Calculated properties

orthorhombic WTi<sub>3</sub>N<sub>4</sub> in Cmm2 by PBEsol → lowest zone-center optical phonon frequency (negative if imaginary) 212.3 cm-1, electron-phonon coupling constant λ 0.365, electronic mean free path at T = 300 K 4.323 nm
Sr2IrO3 in Immm, on the lattice of Ba2IrO3 by HSE06 (remark: without LO-TO splitting) → highest optical phonon frequency at Γ 706 cm-1